When ordered Sc₀.₅In₀.₅N in P2/m is calculated with TASK, the mh* (harmonic average over directions) is 0.621 m₀. We ran DFT-PBEsol on Ca₂MgTe₃ in Cmcm and found that its mh* (harmonic average over directions) is 0.326 m₀, its G_VRH is 8.15 GPa, its Hill-averaged Young's modulus is 22.59 GPa, its highest Γ-point phonon frequency of the simulation cell is 241.5 cm⁻¹, its VRH Poisson's ratio is 0.386 and its polycrystalline longitudinal elastic wave velocity vl is 3.428 km/s.